First-principles data

formula, space group, case, functional, remark, result
NbSe2, No. 8, "Sb at the Se position (site 2 of 2), 1 out of 24", rVV10, "doubtful: the cells may differ in a second way, such as a distortion that only some of them made, so their differences needn't come from the stated change", D(E) averaged from about 0.4 eV below to about 0.4 eV above E_F 0.721 states/eV per atom
RbLiCdS2, No. 12, "neutral vacancy on the Li sublattice, 30-atom cell, μ_i = μ_i(pure element)", HSE06 hybrid DFT, doubtful: it includes the strain energy of another functional's geometry, E_form 3.91 eV
LaOBr, P4/nmm, "(101) surface, 14.3 Å film", MS-PBEl, -, E_vac − E_CBM 0.84 eV
La4YCu5, No. 123, -, HSE06 hybrid DFT, -, D(E) averaged from about 0.4 eV below to about 0.4 eV above E_F 0.733 states/eV per atom
CsMnAs, No. 129, "Li at the Mn position, 1 out of 8", PET-OMat-S (machine-learned potential), doubtful: the cell's symmetry or starting geometry may have kept it from a lower structure, ΔE_sub -0.95 eV
ZrTi2Sn2Se10, C2/m, "sheet, 1 layer", r2SCAN+D3(BJ), -, formation energy from the elements -0.89 eV/atom
TaMoRuCo5, Amm2, -, SOGGA, -, atomic volume 11.7 Å³/atom
RuCo2AlC, No. 123, -, HISS, -, D(E) averaged from about 0.4 eV below to about 0.4 eV above E_F 0.215 states/eV per atom; spin polarisation of the electronic states near the Fermi level 19.86 %; highest spin magnetic moment among all atomic sites 1.587 Bohr magnetons